Simulation summary

## GaIn₆Ca (P4/mmm, tetragonal), neutral vacant Ga site (Va_Ga), 32-atom cell, from the pure elements
PET-OMat-S (machine-learned potential) results
formation energy E_f: 0.25 eV

## TaMo₂TiS₈ (P6̄m2, hexagonal), neutral vacant Mo site (Va_Mo), 36-atom cell, from the pure elements
r²SCAN+rVV10 results
remark: doubtful
formation energy E_f: 6.31 eV

## CsRbAg2HfSe4 (P2), neutral Hf-on-Ag antisite (site 2 of 2), 36-atom cell, from the pure elements
PBEsol results
formation energy E_f: 0.86 eV

## Cr₅V₃ (P4/mmm, tetragonal), neutral vacant Cr site (Va_Cr) (next to 8 V), 32-atom cell, Cr-rich
LDA results
remark: doubtful: it includes the strain energy of another functional's geometry
formation energy E_f: 3.23 eV

## GaPd₆Ba₂As (R3̄m, rhombohedral), neutral vacant Pd site (Va_Pd), 30-atom cell, from the pure elements
r²SCAN results
formation energy E_f: 0.97 eV

## Al₃RhIr₂Zr₃ (P31m, trigonal), neutral vacant Ir site (Va_Ir), 27-atom cell, from the pure elements
PET-OMAD-S (machine-learned potential) results
formation energy E_f: 2.69 eV

## Ba3ZrTi2O9 (P-3m1), neutral Zr-on-Ba antisite (site 2 of 2), 30-atom cell, from the pure elements
LDA results
remark: doubtful: it includes the strain energy of another functional's geometry
formation energy E_f: 4.56 eV

## Na2ZnO2 (P21/c), neutral Na vacancy (site 1 of 2), 40-atom cell, from the pure elements
PBEsol results
formation energy E_f: 2.83 eV

## Cu6ZnAl (P-6m2), neutral Zn-on-Cu antisite (site 2 of 2), 24-atom cell, from the pure elements
PET-OMAD-S (machine-learned potential) results
formation energy E_f: -0.05 eV

## ZnLa₂Ca (P4mm, tetragonal), neutral vacant La site (Va_La) (13-fold site), 32-atom cell, from the pure elements
PBEsol results
remark: doubtful
formation energy E_f: 1.55 eV

## HfPt4Se9Te (P3m1), neutral Se vacancy (site 6 of 9), 45-atom cell, from the pure elements
MACE-MPA-0 (machine-learned potential) results
remark: doubtful: it includes the strain energy of another functional's geometry
formation energy E_f: 1.51 eV

## SrRu2IrGa4 (R-3m), neutral Ir vacancy, 32-atom cell, from the pure elements
r²SCAN+SOC results
remark: doubtful: it includes the strain energy of another functional's geometry
formation energy E_f: 0.85 eV